First-principles data

When inverse perovskite Ti3InC is calculated with r²SCAN, the bulk modulus is 157 GPa.

We ran r²SCAN+U+rVV10 on MnH2F4 [Fdd2] and found that its largest atomic moment is 4.27 μB, its magnetisation is 0.00 T and its lead of parallel spins over the best other order is -10 meV per magnetic atom.

We ran r²SCAN on TaFe3B2 [P6/mmm] and found that its bulk modulus is 227 GPa.

We ran r²SCAN on alpha-lead difluoride and found that its net moment is 0.00 μB/atom.